DFT results

HSE06 on r2SCAN geometries run on amorphous In-Ga-O with In:Ga = 1:5, Ga atom (bonded to 4 O at 1.81 to 1.86 Å) (the lower in coupling of 2 such), pristine structure from quench run 8 (remark: such values missed their lab check; a learned potential made the glass) finished: quadrupole coupling C_Q of ⁷¹Ga = 16.9 MHz
HSE06 on r2SCAN geometries run on amorphous 1:4:1 indium-gallium-zinc oxide, Ga atom (neighbours O at 1.85, 1.95, 1.97 and 2.22 Å; H at 1.57 Å; nearest metal Ga at 3.10 Å; 1.57 Å from the defect) at interstitial H (charge -1; as H on metal; nearest metals Ga at 1.6 Å, Zn at 2.4 Å, Ga at 2.8 Å, Zn at 2.9 Å and Ga at 3.0 Å) (remark: such values missed their lab check; a learned potential made the glass; usually not the lowest form at this charge) finished: quadrupole coupling C_Q of ⁷¹Ga = -27.2 MHz, field-gradient asymmetry η = 0.35
HSE06 on r2SCAN geometries run on amorphous In-Ga-O with In:Ga = 1:2, Ga atom (bonded to 4 O; 3.64 Å from the defect) at an O vacancy (charge 0; the missing O was bonded to 1 In and 2 Ga; nearest metals Ga at 1.2 Å, In at 2.2 Å, Ga at 2.6 Å, Ga at 2.8 Å and Ga at 3.5 Å) (remark: such values missed their lab check; a learned potential made the glass) finished: quadrupole coupling C_Q of ⁷¹Ga = -21.6 MHz